Calculated properties

DFT-r2SCAN gives the neutral point defect Vac_Sc in CoIr2Sc3Sn3 in P-62m (27-atom supercell, elemental reference states) a defect formation energy of 4.02 eV.
DFT-r2SCAN predicts that the Fe3Ni5Pt2 (1 1 0) surface in P4/mmm (slab thickness = 5.5 Å) has a calculated band gap of 0.00 eV.
DFT-PBEsol gives CoHfInIr in F-43m a volume of 15.9 Å³/atom.
DFT-PBEsol predicts that AsCu3S4 in P-43m has a density of states within about 0.4 eV of the Fermi level of 0.380 states/eV per atom.